DFT results

GGA-PBEsol gives zircon-type GdAsO4 (shear strain of +3.38% between the [110] and [001] directions) a largest spin moment on one atom of 6.879 μB, an energy relative to the unstrained cell of 2.629 meV/atom and a shear stress of 1.852 GPa. r²SCAN+D3(BJ) gives LuLa3O6 (P3m1, No. 156) a volume of 15 Å³ per atom. r²SCAN predicts that Mo4V (R-3m, No. 166) has a lattice constant a of 4.405 Å, a lattice constant c of 13.51 Å, a density of 9.542 g/cm³ and a mean distance to the nearest neighbour of 2.685 Å. MACE-MPA-0 (machine-learned potential) gives SnAgZr4C2 (P-6m2, No. 187) (remark: without LO-TO splitting) a highest zone-center phonon of 464 cm⁻¹.